First-principles data

Compound & Method & d_min(C–Pt), adsorbate C to surface Pt [Å] & max. C-C bond length (adsorbate) [Å] & Maximum C-H bond length within the adsorbate [Å] \\
\hline
CHCHCHCHC* on Pt(111) & rev-vdW-DF2 & 1.97 & 1.47 & 1.10 \\